Calculated properties

Q: What does PET-OMat-S (machine-learned potential) give for the platinum palladium telluride PtPd₃Te₈ (P3̄m1, #164)?
A: The volume per atom is 25.6 Å³/atom.

Q: What does r2SCAN meta-GGA give for a neutral Si-on-C antisite in Nb4C2SiSn (P-6m2) (32-atom cell)?
A: The mean radial displacement of the defect's first coordination shell (positive outward) is 0.165 Å and the largest host-atom relaxation distance is 0.210 Å.

Q: What does r2SCAN meta-GGA give for the neutral v_Nb defect (site 1 of 2) in ordered Ta₀.₅Nb₂.₅Ir (P4̄m2, #115) (32-atom cell)?
A: The mean radial displacement of the defect's first coordination shell (positive outward) is -0.031 Å and the largest host-atom relaxation distance is 0.146 Å.

Task: estimate the PET-OMAD-S (machine-learned potential) result for intermetallic TaGa₂Al (I4/mmm, #139).
Answer: lowest optical phonon frequency at Γ (imaginary shown as negative) 105.6 1/cm

Task: estimate the DFT-LDA result for CsNaHgF6 (P312).
Answer: near-Fermi-level density of states (DOS, window half-width ≈ 0.2 eV) 1.197 states/eV per atom

Task: estimate the SevenNet-0 (machine-learned potential) result for intermetallic Hf₄Zr₂MnZn₅ (Cm, #8).
Answer: enthalpy of formation -0.22 eV per atom

Q: What does DFT-LDA give for a neutral Ir vacancy (site 2 of 3) in Sr2Ir5Ge4 (Fmmm) (33-atom cell, from the pure elements) (remark: doubtful: it includes the strain energy of another functional's geometry)?
A: The defect formation energy is 1.04 eV.

Task: estimate the DFT (PBEsol) result for MoPtPdNi (P4mm).
Answer: near-Fermi-level density of states (DOS, window half-width ≈ 0.4 eV) 0.904 states/eV per atom

Task: estimate the r2SCAN meta-GGA result for intermetallic WCr (Pm3̄m, #221).
Answer: near-Fermi-level density of states (DOS, window half-width ≈ 0.2 eV) 0.508 states/eV per atom and average v_F 4.682 10⁵ m/s

Q: What does DFT (PBEsol) give for the cobalt silicide Co₃Si (Cmcm, #63)?
A: The near-Fermi-level density of states (DOS, window half-width ≈ 0.2 eV) is 0.685 states/eV per atom, the spin polarization near E_F is -33.15 % and the largest local spin magnetic moment μ_spin is 1.587 μ_B.

Q: What does HSE06 hybrid DFT give for the Cu_Cd defect in ordered RbMg₀.₅Cd₀.₅F₃ (Fm3̄m, #225) (1 in 4)?
A: The calculated maximum bandgap in the neighbourhood of the Fermi energy is 4.569 eV, the calculated energy gap between occupied and unoccupied states is 4.569 eV, the M_tot per cell is 1 μ_B and the largest local spin magnetic moment μ_spin is 0.857 μ_B.

Q: What does PBEsol+DMFT give for a (001) slab of lanthanum cobalt carbide LaCoC (P2₁/c, #14) (11.1 Å film)?
A: The calculated electronic band gap is 0.00 eV.